DFT results

* MgVO2 in R-3m, temperature: 1600: PET-OMat difference between the highest and lowest coefficients of linear thermal expansion along the lattice axes over 300–1600 K, from molecular dynamics with a universal machine-learning interatomic potential 4.3 ×10⁻⁶ K⁻¹